When MgHfN2 [P3m1] is calculated with DFT (r2SCAN), the Hill-averaged shear modulus G_H is 75.95 GPa, the Young's modulus E in the Hill approximation is 200.2 GPa, the single-crystal elastic constant C11 is 357.3 GPa, the single-crystal elastic constant C12 is 130.9 GPa and the single-crystal elastic constant C13 is 74.54 GPa.
When tetragonal Ag₂FeCuP₂O₈ [P4̄, No. 81] is calculated with DFT-PBEsol, the Hill-averaged shear modulus G_H is 10.06 GPa, the Young's modulus E in the Hill approximation is 28.54 GPa, the single-crystal elastic constant C11 is 133.5 GPa, the single-crystal elastic constant C12 is 127.1 GPa, the single-crystal elastic constant C13 is 61.62 GPa and the single-crystal elastic constant C33 is 38.74 GPa.